Calculated properties

At the SevenNet-l3i5 (machine-learned potential) level, Ba4HfZrO8 [Cmmm] shows a shear modulus (VRH average) of 59.25 GPa, a Young's modulus (Voigt–Reuss–Hill average) of 150.3 GPa, a maximum phonon frequency at Γ (simulation cell) of 748.2 1/cm, a mixing enthalpy with respect to I4/mmm Ba2ZrO4 and I4/mmm Ba2HfO4 of -0.524 meV atom⁻¹, a ν (Hill average) of 0.268 and a polycrystalline longitudinal elastic wave velocity vl of 5.372 km s⁻¹. At the MACE-MPA-0 (machine-learned potential) level, K2Na2PdPtAs4 [C2/m] shows a shear modulus (VRH average) of 10.85 GPa, a Young's modulus (Voigt–Reuss–Hill average) of 28.52 GPa, a maximum phonon frequency at Γ (simulation cell) of 236.3 1/cm, a mixing enthalpy with respect to Cmcm KNaPdAs2 and Cmcm KNaPtAs2 of -2.168 meV atom⁻¹, a ν (Hill average) of 0.314 and a polycrystalline longitudinal elastic wave velocity vl of 2.890 km s⁻¹. According to MACE-MPA-0 (machine-learned potential), W2CoPt [I4/mmm] has a shear modulus (VRH average) of 128.8 GPa, a Young's modulus (Voigt–Reuss–Hill average) of 338.3 GPa, a single-crystal elastic constant C11 of 406.9 GPa, a single-crystal elastic constant C12 of 305.5 GPa, a single-crystal elastic constant C13 of 199.5 GPa and a single-crystal elastic constant C33 of 494.9 GPa. According to MACE-MPA-0 (machine-learned potential), NaCl-type plutonium monosulfide has a shear modulus (VRH average) of 52.01 GPa, a Young's modulus (Voigt–Reuss–Hill average) of 128.3 GPa, a single-crystal elastic constant C11 of 206.7 GPa, a single-crystal elastic constant C12 of 17.23 GPa, a single-crystal elastic constant C44 of 33.99 GPa and a ν (Hill average) of 0.234. At the PET-OMat-S (machine-learned potential) level, TaNb6Co6 [R-3m] shows a shear modulus (VRH average) of 81.92 GPa, a Young's modulus (Voigt–Reuss–Hill average) of 214.8 GPa, a single-crystal elastic constant C11 of 316.1 GPa, a single-crystal elastic constant C12 of 119.5 GPa, a single-crystal elastic constant C13 of 128.9 GPa and a single-crystal elastic constant C33 of 316.6 GPa. At the PET-MAD-S 1.6 (machine-learned potential) level, CsLi2Sb [Pmmn] shows a shear modulus (VRH average) of 10.82 GPa, a Young's modulus (Voigt–Reuss–Hill average) of 26.31 GPa, a ν (Hill average) of 0.216, a polycrystalline longitudinal elastic wave velocity vl of 2.933 km s⁻¹, an isotropic aggregate VS of 1.765 km s⁻¹ and a Debye temperature ΘD from the average sound velocity of 182.9 K. At the DFT-PBEsol level, Li3MoO3F3 [R3] shows a shear modulus (VRH average) of 34.82 GPa, a Young's modulus (Voigt–Reuss–Hill average) of 88.30 GPa, a single-crystal elastic constant C11 of 117.5 GPa, a single-crystal elastic constant C12 of 40.77 GPa, a single-crystal elastic constant C13 of 32.54 GPa and a single-crystal elastic constant C33 of 123.7 GPa. At the PET-OMat-S (machine-learned potential) level, W4Mo4Cr [Fmmm] shows a shear modulus (VRH average) of 123.4 GPa, a Young's modulus (Voigt–Reuss–Hill average) of 320.4 GPa, a ν (Hill average) of 0.298, a polycrystalline longitudinal elastic wave velocity vl of 5.557 km s⁻¹, an isotropic aggregate VS of 2.981 km s⁻¹ and a Debye temperature ΘD from the average sound velocity of 397.0 K. At the MACE-MPA-0 (machine-learned potential) level, Au2SnSb [R3m] shows a shear modulus (VRH average) of 9.38 GPa, a Young's modulus (Voigt–Reuss–Hill average) of 26.88 GPa, a single-crystal elastic constant C11 of 73.50 GPa, a single-crystal elastic constant C12 of 59.75 GPa, a single-crystal elastic constant C13 of 63.94 GPa and a single-crystal elastic constant C33 of 82.11 GPa. According to PET-OMat-S+D3(BJ) (machine-learned potential), Ti2Pt2GaSb [I-42d] has a shear modulus (VRH average) of 56.52 GPa, a Young's modulus (Voigt–Reuss–Hill average) of 150.4 GPa, a single-crystal elastic constant C11 of 204.3 GPa, a single-crystal elastic constant C12 of 122.7 GPa, a single-crystal elastic constant C13 of 120.2 GPa and a single-crystal elastic constant C33 of 199.1 GPa. According to SevenNet-l3i5 (machine-learned potential), ZnCdGaNO2 [P2_1] has a shear modulus (VRH average) of 44.42 GPa, a Young's modulus (Voigt–Reuss–Hill average) of 119.4 GPa, a maximum phonon frequency at Γ (simulation cell) of 667.7 1/cm, a mixing enthalpy with respect to Cmc21 Zn2GaNO2 and Cmc21 Cd2GaNO2 of -0.506 meV atom⁻¹, a ν (Hill average) of 0.344 and a polycrystalline longitudinal elastic wave velocity vl of 5.578 km s⁻¹. At the PET-MAD-S 1.6 (machine-learned potential) level, ZnSn2Bi [R3m] shows a shear modulus (VRH average) of 13.97 GPa, a Young's modulus (Voigt–Reuss–Hill average) of 38.34 GPa, a single-crystal elastic constant C11 of 62.48 GPa, a single-crystal elastic constant C12 of 43.82 GPa, a single-crystal elastic constant C13 of 40.61 GPa and a single-crystal elastic constant C33 of 76.89 GPa. According to SevenNet-0 (machine-learned potential), Co2RhPd12 [C2/m] has a shear modulus (VRH average) of 49.36 GPa, a Young's modulus (Voigt–Reuss–Hill average) of 134.8 GPa, a maximum phonon frequency at Γ (simulation cell) of 205.0 1/cm, a mixing enthalpy with respect to R-3m RhPd4 and R-3m CoPd4 of 2.597 meV atom⁻¹, a ν (Hill average) of 0.365 and a polycrystalline longitudinal elastic wave velocity vl of 4.567 km s⁻¹. At the PET-MAD-S 1.6 (machine-learned potential) level, CdSn3Se4 [P4/mmm] shows a shear modulus (VRH average) of 24.50 GPa, a Young's modulus (Voigt–Reuss–Hill average) of 63.64 GPa, a single-crystal elastic constant C11 of 84.38 GPa, a single-crystal elastic constant C12 of 48.41 GPa, a single-crystal elastic constant C13 of 23.35 GPa and a single-crystal elastic constant C33 of 115.7 GPa. According to MACE-MPA-0+D3(BJ) (machine-learned potential), HfZr3S6Se2 [Cm] has a shear modulus (VRH average) of 24.74 GPa, a Young's modulus (Voigt–Reuss–Hill average) of 61.50 GPa and a ν (Hill average) of 0.243. At the EAM (force field) level, Co2Pd3Ni2 [R3m] shows a shear modulus (VRH average) of 58.52 GPa, a Young's modulus (Voigt–Reuss–Hill average) of 157.4 GPa, a single-crystal elastic constant C11 of 261.4 GPa, a single-crystal elastic constant C12 of 128.6 GPa, a single-crystal elastic constant C13 of 114.0 GPa and a single-crystal elastic constant C33 of 287.7 GPa. According to DFT-HSE06, InAlPAs [P2221] has a shear modulus (VRH average) of 39.51 GPa, a Young's modulus (Voigt–Reuss–Hill average) of 100.4 GPa, a ν (Hill average) of 0.271, a calculated Vickers hardness (empirical relation) of 5.965 GPa, a polycrystalline longitudinal elastic wave velocity vl of 5.431 km s⁻¹ and an isotropic aggregate VS of 3.043 km s⁻¹. At the MACE-MPA-0 (machine-learned potential) level, Fe5Ir4 [I4/mmm] shows a shear modulus (VRH average) of 104.9 GPa, a Young's modulus (Voigt–Reuss–Hill average) of 267.0 GPa, a single-crystal elastic constant C11 of 348.4 GPa, a single-crystal elastic constant C12 of 94.37 GPa, a single-crystal elastic constant C13 of 151.9 GPa and a single-crystal elastic constant C33 of 271.9 GPa. At the DFT-PBEsol level, CsCuSe [Cmcm] shows a shear modulus (VRH average) of 6.26 GPa, a Young's modulus (Voigt–Reuss–Hill average) of 16.62 GPa, a ν (Hill average) of 0.328, a polycrystalline longitudinal elastic wave velocity vl of 2.379 km s⁻¹ and an isotropic aggregate VS of 1.203 km s⁻¹. According to PET-OMat-S+D3(BJ) (machine-learned potential), TiSi3C4 [Cm] has a shear modulus (VRH average) of 115.4 GPa, a Young's modulus (Voigt–Reuss–Hill average) of 290.3 GPa, a ν (Hill average) of 0.258, a polycrystalline longitudinal elastic wave velocity vl of 10.17 km s⁻¹, an isotropic aggregate VS of 5.811 km s⁻¹ and a Debye temperature ΘD from the average sound velocity of 866.0 K. At the SevenNet-0 (machine-learned potential) level, Co5Al3 [Cmmm] shows a shear modulus (VRH average) of 82.01 GPa, a Young's modulus (Voigt–Reuss–Hill average) of 212.1 GPa, a ν (Hill average) of 0.293, a polycrystalline longitudinal elastic wave velocity vl of 6.439 km s⁻¹, an isotropic aggregate VS of 3.482 km s⁻¹ and a Debye temperature ΘD from the average sound velocity of 512.2 K. According to DFT-r2SCAN, In2TeS [Pmn21] (remark: doubtful: it relaxed to a cell whose proportions differ from the given one's by over 8%) has a shear modulus (VRH average) of 14.53 GPa, a Young's modulus (Voigt–Reuss–Hill average) of 35.20 GPa, a ν (Hill average) of 0.211, a polycrystalline longitudinal elastic wave velocity vl of 2.720 km s⁻¹ and an isotropic aggregate VS of 1.645 km s⁻¹. According to MACE-MPA-0+D3(BJ) (machine-learned potential), double perovskite La2ZnPtO6 has a shear modulus (VRH average) of 46.39 GPa, a Young's modulus (Voigt–Reuss–Hill average) of 126.2 GPa, a ν (Hill average) of 0.360, a polycrystalline longitudinal elastic wave velocity vl of 5.072 km s⁻¹, an isotropic aggregate VS of 2.373 km s⁻¹ and a Debye temperature ΘD from the average sound velocity of 340.2 K. According to SevenNet-0 (machine-learned potential), CaYCu2Ga4 [Amm2] has a shear modulus (VRH average) of 18.48 GPa, a Young's modulus (Voigt–Reuss–Hill average) of 51.17 GPa, a ν (Hill average) of 0.385, a polycrystalline longitudinal elastic wave velocity vl of 4.019 km s⁻¹, an isotropic aggregate VS of 1.741 km s⁻¹ and a Debye temperature ΘD from the average sound velocity of 222.5 K.